DFT results

Formula, Symmetry, Case, Functional, Remark, Result, experimental value
Lu2ScNbO7, "Cmcm, no. 63", -, HSE06, -, computed smallest direct gap 4.315 eV, -
C34H26, P-1, at 0.5 GPa, DD-RSH-CAM, -, computed smallest direct gap 3.433 eV, -
Na2H4InO4Cl, P4/nmm, -, evGW0@PBEsol, -, computed smallest direct gap 6.627 eV, -
ordered In0.6Al0.4N, "R-3m, no. 166", -, HSE06, -, computed smallest direct gap 2.586 eV, "In0.6Al0.4N (alloy, P63mc): optical gap 2.3 eV (film, 298 K, apparent gap, high residual carrier concentration, optical transmittance)"
Al2Se3, "Pna2_1, no. 33", +1.6% uniaxial strain along [100], HSE06, -, computed smallest direct gap 1.806 eV, "unstrained Al2Se3 (wurtzite, P63mc): band gap 3.1 eV (298 K)"
ZnSnAsP, "I2_12_12_1, no. 24", "+3.6% uniaxial strain along [100], other dimensions held", HSE06, -, "computed smallest direct gap 0.924 eV; hole mass (harmonic mean over directions) 0.147 m_e; energy relative to the unstrained cell 9.060 meV/atom; uniaxial stress, positive in tension 3.541 GPa", -
ordered In0.2Ga0.8P0.4As0.6, "Imm2, no. 44", -3% uniaxial strain along [010], HSE06, -, "computed smallest direct gap 1.525 eV; energy relative to the unstrained cell 8.656 meV/atom; uniaxial stress, positive in tension -3.911 GPa", -
ordered Zn0.5Cd0.5Te, "P-4m2, no. 115", -1.5% uniaxial strain along [110], RS-DDH, -, computed smallest direct gap 1.533 eV, -
CaCdNb4O12, "C2/m, no. 12", -1.5% uniaxial strain along [010], HSE06, -, "computed smallest direct gap 4.898 eV; energy relative to the unstrained cell 1.806 meV/atom; uniaxial stress, positive in tension -2.833 GPa", -
Cu2CdGeSe3Te, "Cm, no. 8", -, TPSSh, -, computed smallest direct gap 0.494 eV, -
wurtzstannite Cu2CdGeS4, -, -0.5% biaxial strain in the (010) plane, N12, -, computed smallest direct gap 0.811 eV, "unstrained Cu2CdGeS4 (orthorhombic, Pmn21): band gap 2.05 eV"
cinnabar (HgS), "P3_221, no. 154", -1.5% biaxial strain in the (11-20) plane, HSE06+D3, doubtful: two programs disagree under rev-vdW-DF2, computed smallest direct gap 2.524 eV, "unstrained HgS (red HgS, P3121): band gap 2.1 eV"